First-principles data

Crystal & Symmetry & Case & Method & Remark & Result \\
\hline
Hf1 O2 & Pca2$_1$ & Al substitutional on Hf (Al$_\text{Hf}$), charge +1, spin 1, about C1 symmetry, nucleus: O with 1 Al at 1.95 Å and 2 Hf at 2.05 to 2.20 Å, 2.42 Å from the atom with the most spin & r2SCAN on HSE06 geometries & a lower, rearranged state exists; the electron may be partly the host's own; in a test radical the isotropic part was over 25% off the all-electron value & isotropic ¹⁷O hyperfine constant A$_{iso}$ -19.0 MHz; axial component of the ¹⁷O hyperfine tensor, (A∥ − A$_{iso}$)/2 -11.6 MHz \\
Ga1 In1 O4 Zn1 & P2/m & W-vacancy pair (W$_\text{In}$–V$_\text{Zn}$), Ga and Zn ordered in rows, charge +2, spin 1/2, on the In site with 6 O at a mean 2.19 Å, about C1 symmetry, nucleus: O with 2 Ga at 1.86 to 2.18 Å and 2 Zn at 2.01 to 2.02 Å, 2.55 Å from the atom with the most spin & r2SCAN on HSE06 geometries & not fully relaxed; in a test radical the isotropic part was over 25% off the all-electron value & isotropic ¹⁷O hyperfine constant A$_{iso}$ -17.1 MHz; axial component of the ¹⁷O hyperfine tensor, (A∥ − A$_{iso}$)/2 -18.0 MHz \\
rutile GeO$_2$ & - & N substitutional on O (N$_\text{O}$), charge +2, spin 1/2, about C1 symmetry, nucleus: O with 1 N at 1.41 Å and 3 Ge at 1.98 to 2.18 Å, 1.41 Å from the atom with the most spin & r2SCAN on HSE06 geometries & this charge is never the stable one; in a test radical the isotropic part was over 25% off the all-electron value & isotropic ¹⁷O hyperfine constant A$_{iso}$ -15.7 MHz; axial component of the ¹⁷O hyperfine tensor, (A∥ − A$_{iso}$)/2 -12.3 MHz \\
low quartz (SiO$_2$) & - & C-Cu pair (C$_\text{O}$–Cu$_\text{i}$), charge +1, spin 1, about C1 symmetry, nucleus: O with 2 Si at 1.65 to 1.66 Å and 1 Cu at 2.11 Å, 3.56 Å from the atom with the most spin & DD-PBE0 on HSE06 geometries & the ground state is unsure & isotropic ¹⁷O hyperfine constant A$_{iso}$ -3.54 MHz; axial component of the ¹⁷O hyperfine tensor, (A∥ − A$_{iso}$)/2 -1.26 MHz; site spin magnetisation (Voronoi-cell integration) 0.013 electrons \\
corundum (Al$_2$O$_3$) & - & Ge-vacancy pair (Ge$_\text{Al}$–V$_\text{O}$), charge -2, spin 1/2, about C1 symmetry, nucleus: O with 4 Al at 1.84 to 2.19 Å, 3.3 Å from the atom with the most spin & PBEsol on HSE06 geometries & - & isotropic ¹⁷O hyperfine constant A$_{iso}$ -45.7 MHz; axial component of the ¹⁷O hyperfine tensor, (A∥ − A$_{iso}$)/2 -4.59 MHz; oxygen-17 quadrupole coupling constant (QCC) 2.12 MHz; site spin magnetisation (Voronoi-cell integration) 0.043 electrons \\
bixbyite In2O3 & Ia-3 & Sn on In's site next to a vacancy of In, charge -1, spin 1/2, on the In site with 6 O at a mean 2.18 Å and the In site with 6 O at a mean 2.19 Å, about C1 symmetry, nucleus: O with 3 In at 2.10 to 2.13 Å, 3.04 Å from the atom with the most spin & HSE06 & this charge is never the stable one & isotropic ¹⁷O hyperfine constant A$_{iso}$ -9.65 MHz; axial component of the ¹⁷O hyperfine tensor, (A∥ − A$_{iso}$)/2 -6.73 MHz; oxygen-17 quadrupole coupling constant (QCC) 3.05 MHz; η 0.31; site spin magnetisation (Voronoi-cell integration) 0.038 electrons; atomic s spin population ρ$_s$ (PAW sphere) 0.002 electrons \\
tetragonal rutile SnO$_2$ & - & Fe substitutional on Sn (Fe$_\text{Sn}$), charge 0, spin 2, about D2h symmetry, nucleus: O with 1 Fe at 1.91 Å and 2 Sn at 2.11 to 2.12 Å, 1.91 Å from the atom with the most spin, mean of 4 alike & HSE06 & - & isotropic ¹⁷O hyperfine constant A$_{iso}$ -6.14 MHz; axial component of the ¹⁷O hyperfine tensor, (A∥ − A$_{iso}$)/2 3.09 MHz; oxygen-17 quadrupole coupling constant (QCC) 7.26 MHz; η 0.59; site spin magnetisation (Voronoi-cell integration) -0.005 electrons; atomic s spin population ρ$_s$ (PAW sphere) 0.003 electrons \\
sinoite (Si$_2$N$_2$O) & - & oxygen divacancy (V$_\text{O}$–V$_\text{O}$), charge +1, spin 1/2, about Cs symmetry, nucleus: O with 2 Si at 1.63 to 1.64 Å, 3.61 Å from the atom with the most spin, mean of 2 alike & PBEsol on HSE06 geometries & this charge is never the stable one & isotropic ¹⁷O hyperfine constant A$_{iso}$ -4.12 MHz; axial component of the ¹⁷O hyperfine tensor, (A∥ − A$_{iso}$)/2 -0.47 MHz; oxygen-17 quadrupole coupling constant (QCC) -5.28 MHz; site spin magnetisation (Voronoi-cell integration) 0.003 electrons \\
m-ZrO$_2$ & - & N interstitial (N$_\text{i}$), charge 0, spin 1/2, about C1 symmetry, nucleus: O with 3 Zr at 2.05 to 2.17 Å, 2.52 Å from the atom with the most spin & PBEsol on HSE06 geometries & this charge is never the stable one & isotropic ¹⁷O hyperfine constant A$_{iso}$ -11.0 MHz; axial component of the ¹⁷O hyperfine tensor, (A∥ − A$_{iso}$)/2 -9.62 MHz; oxygen-17 quadrupole coupling constant (QCC) -0.66 MHz; site spin magnetisation (Voronoi-cell integration) 0.060 electrons \\
beta-Ga2O3 & C2/m & Mg on Ga's site, charge +1, spin 1, on the Ga site with 6 O at a mean 2.00 Å, about C1 symmetry, nucleus: O with 2 Ga at 1.92 to 2.09 Å and 1 Mg at 2.15 Å, with the most spin & DD-PBE0 on HSE06 geometries & - & isotropic ¹⁷O hyperfine constant A$_{iso}$ -26.6 MHz; axial component of the ¹⁷O hyperfine tensor, (A∥ − A$_{iso}$)/2 -65.6 MHz; oxygen-17 quadrupole coupling constant (QCC) -14.5 MHz; site spin magnetisation (Voronoi-cell integration) 0.894 electrons \\
ordered Hf$_{0.5}$Zr$_{0.5}$O$_2$ & Pc & La substitutional on Hf (La$_\text{Hf}$), polar orthorhombic phase, Hf and Zr in alternate (001) planes, charge +2, spin 3/2, about C1 symmetry, nucleus: O with 2 Hf at 2.14 to 2.19 Å, 1 O at 2.29 Å and 1 Zr at 2.31 Å, with the most spin & HSE06 & a lower, rearranged state exists; the defect's images may have set the spin's place & isotropic ¹⁷O hyperfine constant A$_{iso}$ -19.7 MHz; axial component of the ¹⁷O hyperfine tensor, (A∥ − A$_{iso}$)/2 -31.9 MHz; oxygen-17 quadrupole coupling constant (QCC) -9.38 MHz; η 0.03; site spin magnetisation (Voronoi-cell integration) 0.621 electrons; atomic s spin population ρ$_s$ (PAW sphere) 0.012 electrons \\
hafnon (HfSiO$_4$) & - & F substitutional on O (F$_\text{O}$), charge 0, spin 1/2, about Cs symmetry, nucleus: O with 1 Si at 1.62 Å and 2 Hf at 2.10 to 2.30 Å, 1.62 Å from the atom with the most spin, mean of 2 alike & HSE06 & this charge is never the stable one & isotropic ¹⁷O hyperfine constant A$_{iso}$ -38.8 MHz; axial component of the ¹⁷O hyperfine tensor, (A∥ − A$_{iso}$)/2 -8.44 MHz; site spin magnetisation (Voronoi-cell integration) 0.052 electrons; atomic s spin population ρ$_s$ (PAW sphere) 0.004 electrons; PAW-sphere p spin population of the atom 0.037 electrons \\
rutile TiO$_2$ & - & O vacancy (V$_\text{O}$), charge 0, spin 1, about C1 symmetry, nucleus: O with 3 Ti at 1.88 to 1.98 Å, 5.8 Å from the atom with the most spin & HSE06 & - & isotropic ¹⁷O hyperfine constant A$_{iso}$ 3.40 MHz; axial component of the ¹⁷O hyperfine tensor, (A∥ − A$_{iso}$)/2 -1.64 MHz; site spin magnetisation (Voronoi-cell integration) 0.017 electrons; atomic s spin population ρ$_s$ (PAW sphere) -0.001 electrons; PAW-sphere p spin population of the atom -0.009 electrons \\
diamond cubic Si & Fd$\bar{3}$m & H-O pair (H$_\text{i}$–O$_\text{i}$), charge 0, spin 1/2, about Cs symmetry, nucleus: O with 2 Si at 1.62 to 1.65 Å, part of the defect, 2.99 Å from the atom with the most spin & HSE06 & this charge is never the stable one; probably depends on the cell's size & isotropic ¹⁷O hyperfine constant A$_{iso}$ -8.95 MHz; axial component of the ¹⁷O hyperfine tensor, (A∥ − A$_{iso}$)/2 -0.10 MHz; oxygen-17 quadrupole coupling constant (QCC) -4.66 MHz; η 0.60; site spin magnetisation (Voronoi-cell integration) 0.014 electrons; atomic s spin population ρ$_s$ (PAW sphere) 0.001 electrons \\
zincite (ZnO) & - & N-vacancy pair (N$_\text{O}$–V$_\text{Zn}$), charge 0, spin 1/2, about C1 symmetry, nucleus: O with 1 N at 1.37 Å and 2 Zn at 2.06 to 2.07 Å, part of the defect, 1.37 Å from the atom with the most spin & r2SCAN on HSE06 geometries & this charge is never the stable one; in a test radical the isotropic part was over 25% off the all-electron value & isotropic ¹⁷O hyperfine constant A$_{iso}$ -46.8 MHz; axial component of the ¹⁷O hyperfine tensor, (A∥ − A$_{iso}$)/2 -39.3 MHz \\